Simulation summary

Sc2InN (space group R-3m, rhombohedral), +2% uniaxial strain along [0001] | DFT (r2SCAN) | cell volume per atom 17.4 A^3/atom
Ge5SiC4 (space group R3m, rhombohedral) | rev-vdW-DF2 | cell volume per atom 13.9 A^3/atom